Crystal  System  Functional  Remark  XPS chemical shift of Hf 4f7/2 from the substrate component [eV]  Initial-state term of ΔEB(Hf 4f7/2) relative to the substrate line [eV]  Hf 4f7/2 XPS shift due to final-state effects, measured from the substrate's own peak [eV]
pristine (001) facet of m-HfO2  surface Hf atom (bonded to 6 O, and to F of the adsorbate; 1.1 Å below the adsorbate-free surface's top heavy atom) beside reacted WF6 (split into F5OW (with O from the slab, on Hf) and F (on Hf)), θ = 0.95 nm⁻²  r2SCAN ΔSCF on r2SCAN+rVV10 geometries  its lab check passed, but had no case like this; the surface is metastable, as it has a lower form; other products may be lower; less sure for a transition metal in a compound  -0.15  -0.31  0.16